First-principles data

At the DFT-HSE06 level, Ag2 Ga1 In1 S4 (No. 121) shows a theoretical E<sub>gap</sub> of 1.53 eV.

At the DFT-HSE06 level, magnesium nitrate (Mg(NO<sub>3</sub>)<sub>2</sub>) (No. 205) shows a theoretical E<sub>gap</sub> of 6.02 eV.

According to DFT-HSE06, La2 O4 Zn1 (No. 64) has a theoretical E<sub>gap</sub> of 3.28 eV.

According to DFT-HSE06, Mg1 N3 Y4 (No. 194) has a theoretical E<sub>gap</sub> of 0.00 eV.